First-principles data

[r2SCAN] SrCaGaTaO6 (I-4, tetragonal), +2.4% biaxial strain in the (001) plane: energy relative to the unstrained cell = 11.08 meV/atom, mean in-plane stress, positive in tension = 6.179 GPa
[PET-OMat-S+D3(BJ) (machine-learned potential)] GeSiC2 (P3m1, trigonal), +2% biaxial strain in the (0001) plane, other dimensions held: energy relative to the unstrained cell = 14.05 meV/atom, mean in-plane stress, positive in tension = 9.638 GPa
[LDA] MgZnO2 (P4/mmm, tetragonal), -1% uniaxial strain along [100]: energy relative to the unstrained cell = 0.799 meV/atom, uniaxial stress, positive in tension = -2.865 GPa
[PET-OMat-S (machine-learned potential)] BiSb3Te6, 2D sheet, +1% biaxial strain in its plane: energy relative to the unstrained cell = 1.356 meV/atom, mean in-plane stress, positive in tension = 0.641 N/m
[PBE] CuZn4 (C2/m, monoclinic), +1% uniaxial strain along [100] (remark: doubtful): energy relative to the unstrained cell = 0.430 meV/atom
[PBE+D3(BJ)] BiSbSe2Te, 2D sheet, +1% uniaxial strain along a shortest lattice vector: energy relative to the unstrained cell = 0.467 meV/atom, uniaxial stress, positive in tension = 0.565 N/m
[LDA] brookite titania, +1.8% shear strain between [010] and [001]: energy relative to the unstrained cell = 1.062 meV/atom, shear stress = 1.813 GPa
[LDA] KNa2Cl3 (Immm, orthorhombic), +1% uniaxial strain along [100]: energy relative to the unstrained cell = 0.228 meV/atom, uniaxial stress, positive in tension = 0.317 GPa
[PET-MAD-S 1.6 (machine-learned potential)] Pb2Sn4Se3Te3 (P2/m), -1.2% biaxial strain in the (001) plane: energy relative to the unstrained cell = 1.489 meV/atom, mean in-plane stress, positive in tension = -0.652 GPa
[r2SCAN] zirconium titanate (Pmma, orthorhombic), -1.5% biaxial strain in the (001) plane: energy relative to the unstrained cell = 5.074 meV/atom, mean in-plane stress, positive in tension = -4.195 GPa
[PBEsol] GaAl6As5Sb2 (R3m, rhombohedral), -1.6% biaxial strain in the (0001) plane: energy relative to the unstrained cell = 5.718 meV/atom, mean in-plane stress, positive in tension = -2.349 GPa
[PET-OMAD-S (machine-learned potential)] Pb2SnTiO6 (R3m, rhombohedral), -2% biaxial strain in the (0001) plane: energy relative to the unstrained cell = 9.377 meV/atom, mean in-plane stress, positive in tension = -5.933 GPa